| Crystal | Theory | Formation enthalpy [eV/atom] |
|---|---|---|
| Heusler DyPd2Sn | r²SCAN | -0.91 |
| CsCl-type nickel beryllide | r²SCAN | -0.46 |